Simulation summary

RPBE on rescaled rev-vdW-DF2 geometries run on outward diffusion of O at the Al-terminated NiAl(100) surface, the most weakly bound atom of an adsorbed layer of 10.6 O atoms/nm² (7 per cell), with the others left on the surface, from its most stable site 2.15 to 4.3 Å deep to that up to 2.15 Å deep (remark: not checked against measurements; the layer reconstructs the surface, and other reconstructions may be lower; a whole plane shifted sideways, so it may depend on the slab's size; metastable, as a structure with another adatom moved lies lower; the saddle leads to a state with a displaced host atom; not the effective barrier, as the route passes a lower minimum that would trap the atom) finished: transition-state energy relative to the initial state, excluding zero-point energy = 0.04 eV
rev-vdW-DF2 run on uncovered (10-10) surface of hexagonal wurtzite-type ZnO, ordered monolayer of the phosphonic acid C12H24F3O3P (R-PO(OH)2 → RPO3H* + H*, R = 12,12,12-trifluorododecyl, H* on a surface anion), 2.39 molecules per nm², 2 per cell (remark: this kind of calculation missed its lab check; such changes were mostly too negative; protons moved, so the layer isn't quite the equation's product) finished: ΔΦ (vacuum level shift, no band bending) = 0.89 eV
LAK on r2SCAN+rVV10 geometries run on γ-InSe (R3m) with As on 3.12% of the Se sites (5.3×10²⁰ cm⁻³), bulk layered crystal, periodic array of neutral dopants, site beside 3 In (in its layer's lower half, along z), at the undoped r2SCAN+rVV10 lattice, site symmetry 3m, no spin-orbit coupling (remark: the same calculation in HSE06 missed its lab check; another form is close in energy, and other methods may prefer it) finished: band-filling shift of the absorption edge for as many holes in the rigid bands of the dopant-free host = 0.598 eV, optical effective mass of the undoped host at the same hole concentration in the rigid-band approximation = 0.560 m0, rigid-band unscreened plasma energy of the pristine host at equal hole density = 1.14 eV
LDA on rescaled PBEsol geometries run on WSi2 (tungsten disilicide), ledge along [1-11] on the (110)-oriented surface, C11b structure, unreconstructed, one layer high, from the vicinal (4 3 -1) surface with terraces 13.7 Å wide, lowest-energy edge termination in PBEsol at midway chemical potentials, whose least coordinated atom is Si with 5 neighbours, stoichiometric (remark: such dipoles came out smaller than the few measured ones) finished: dipole moment per step-edge period μ_step (positive for a work function decrease) = -0.146 D
r²SCAN run on amorphous In-Ga-Zn oxide (In:Ga:Zn = 1:1:2), O atom (bonded to 1 In, 1 Ga and 1 Zn; 3.05 Å from the defect) at an O vacancy holding one H (charge +1; as H on metal; the missing O was bonded to 1 Ga and 3 Zn; nearest metals Zn at 1.8 Å, Zn at 1.8 Å, Zn at 2.2 Å, Ga at 2.7 Å and Zn at 3.3 Å) (remark: not checked against measurements; a learned potential made the glass; without the cell's charged background, about 0.2 eV higher per unit of positive charge; with the core hole its sign may differ) finished: ΔE_B(O 1s, initial state) with respect to the pristine-film O average = -0.04 eV, defect-induced initial-state shift in the O 1s binding energy of the same atom = 0.05 eV
r2SCAN + T-matrix and Boltzmann transport run on rhombohedral ZnInGaO4 (indium gallium zinc oxide) (R3m), Pb at the Ga position (Pb_Ga), ordered model, charge +1, no free-carrier scattering, 1e20 defects/cm³, 300 K, relaxation-time approximation (remark: this method missed its lab check on dopants that give free carriers; the defect's scattering is probably a little low; the real, disordered material conducts heat much less well) finished: frequency below which phonons carry 50% of the heat = 1.3 THz, Λ_ph at 50% cumulative κ_ph = 200 nm
optB88-vdW on rev-vdW-DF2 geometries run on pristine (111) facet of Al, ordered monolayer of the thiol C8H18S (R-SH → RS* + ½ H2, R = octyl) (remark: this kind of calculation missed its lab check) finished: most stable coverage by energy per molecule (among 3.63, 4.15 and 4.84) = 3.63 molecules/nm²
ωB97M-V//ωB97X-D3(BJ) run on gas-phase dissociation Nb(iPr)Cl4⁻ → NbCl4 + iPr⁻ (remark: not checked against measurements) finished: dissociation energy at 0 K = 4.52 eV